{"formula": "pair of bare W(110) and, as its reference, amorphous SiO₂ with 4.1 OH/nm²", "case": "initial uptake of HfCl4 after the inhibitor diethyl disulfide (100 Pa; a layer with a one-molecule gap in each cell wherever it stays), precursor pressure of 10 Pa", "xc": "transition-state theory on rev-vdW-DF2//r²SCAN+rVV10 (no better than guessing on published processes)", "remark": "this method missed its lab check on sticking probabilities; first steps on ideal surfaces, not a film's selectivity; one patch of a glass that a learned potential made; the slab has a lower form; this approach missed its lab check on selectivity; uptake on W(110) is rough", "lg of the substrate-to-substrate uptake rate ratio, W(110) divided by SiO₂, T = 150 °C": -0.6, "lg of the substrate-to-substrate uptake rate ratio, W(110) divided by SiO₂, T = 250 °C": -0.9, "lg of the substrate-to-substrate uptake rate ratio, W(110) divided by SiO₂, T = 350 °C": -0.9}